* glassy InGaZnO4, Ga atom (bonded to 4 O; 3.94 Å from the defect) at interstitial H (charge +1; as a hydroxyl; nearest metals Zn at 2.4 Å, In at 2.7 Å, In at 2.9 Å, Zn at 2.9 Å and In at 2.9 Å): r²SCAN (remark: such values missed their lab check; a learned potential made the glass; includes a lasting rearrangement of the glass) NQCC C_Q for Ga-71 11.7 MHz, EFG tensor asymmetry 0.43
* isolated system of one neutral hydrogen atom and one neutral calcium atom, lowest state identified, spin-unrestricted SCF: scalar-relativistic r2SCAN net number of unpaired electrons at 1.5 Å 1
* amorphous phase of In-Ga-Zn-O with 2:1:1 cation stoichiometry, O atom (bonded to 2 In and 1 Zn; to 2 In and 2 Zn without the defect; 1.66 Å from the defect) at interstitial H (charge +1; as a hydroxyl; nearest metals Zn at 2.3 Å, Ga at 2.4 Å, Zn at 2.9 Å, Zn at 3.0 Å and In at 3.0 Å): r²SCAN (remark: such values missed their lab check; a learned potential made the glass; the structure isn't a minimum in HSE06) ¹⁷O quadrupole coupling constant (C_Q) -3.05 MHz, EFG tensor asymmetry 0.69
* decomposition of surface-bound Al(CH3)2ClF to surface-bound Al(CH3)ClF and CH3 on aluminum-terminated RuAl(100): rev-vdW-DF2 (remark: this method missed its lab check) activation barrier relative to the adsorbed reactant 0.50 eV